First-principles data

At the r2SCAN level, the ruthenium interstitial (Ruᵢ) in wurtzite GaN in #186 (charge state 0) (remark: such values missed their lab check; the ground state's spin is unsure) shows an initial-state N 1s binding-energy shift from the perfect crystal (one atom 1.8 Å from the defect's centre) of -0.17 eV, an initial-state N 1s binding-energy shift from the perfect crystal (one atom 2.2 Å from the defect's centre) of 0.16 eV, an initial-state N 1s binding-energy shift from the perfect crystal (one atom 2.3 Å from the defect's centre) of 0.17 eV, an initial-state N 1s binding-energy shift from the perfect crystal (mean over 2 atoms 3.0 Å from the defect's centre) of -0.13 eV, an initial-state N 1s binding-energy shift from the perfect crystal (one atom 3.4 Å from the defect's centre) of -0.16 eV and an initial-state N 1s binding-energy shift from the perfect crystal (mean over 2 atoms 3.5 Å from the defect's centre) of 0.09 eV.